Calculated properties

At the RPBE on r2SCAN geometries level, Ge on Ni's site in amorphous Ni55W45 (mean over sites) (remark: not checked against measurements; a learned potential made the glass; only 2 sites gave a value; sites were chosen for an easy hop of the host's atom) shows a vacancy binding energy, Eb, with a neighbouring Ni vacancy (positive if attractive) of 0.11 eV and a migration barrier into a neighboring Ni vacancy of 0.85 eV.
At the PBEsol on r2SCAN geometries level, an La atom occupying an Ni site in amorphous Ni50Ta50 (site average) (remark: not checked against measurements; a learned potential made the glass; some hops differ from the host atom's; only 1 site gave a value; sites were chosen for an easy hop of the host's atom) shows a vacancy binding energy, Eb, with a neighbouring Ni vacancy (positive if attractive) of 0.45 eV.